1. SrCaIr2O6 (Amm2): PBEsol density of states within about 0.4 eV of the Fermi energy 0.506 states/eV per atom, spin polarisation near the Fermi level -1.74 %, maximum spin magnetic moment on a single atom 0.078 μB
2. Mo₃NbTa₄C₆ (Pm): PBEsol density of states within about 0.4 eV of the Fermi energy 0.387 states/eV per atom, E_mix (ref. Ta₂Nb₂C₃ and Ta₂Mo₂C₃, both R3m) -44.18 meV per atom
3. α-chromium: PBEsol (remark: doubtful) density of states within about 0.4 eV of the Fermi energy 0.740 states/eV per atom, direction-averaged Drude plasma frequency 7.366 eV, direction-averaged resistivity scaling figure of merit (ρ0λ) 5.691 10⁻¹⁶ Ω m²
4. MnTa₄S₈ (P6₃/mmc), neutral vacancy on the Ta sublattice (site 2 of 2), 26-atom cell: WC (remark: doubtful) density of states within about 0.4 eV of the Fermi energy 0.414 states/eV per atom, spin polarisation near the Fermi level 22.03 %